{"compound": "(010)-oriented ordered Sn₀.₅Ge₀.₅Te surface", "space_group": "No. 8", "system": "8.6 Å thin film", "method": "DFT-HSE06", "computed min. direct gap [eV]": 0.945}
{"compound": "Bi2Te3", "space_group": "R-3m", "system": "sheet, 1 layer", "method": "HSEsol", "computed min. direct gap [eV]": 1.786, "experiment": "bulk Bi2Te3 (R-3m): smallest direct gap 0.18 eV"}
{"compound": "(112̄0)-oriented BiNbLi₂O₆ surface", "space_group": "No. 148", "system": "5.2 Å thin film", "method": "HSE06@PBE", "computed min. direct gap [eV]": 2.731}
{"compound": "(112̄0)-oriented GaInNAs surface", "space_group": "No. 160", "system": "7.2 Å thin film", "method": "DFT (LDA)", "computed min. direct gap [eV]": 0.506}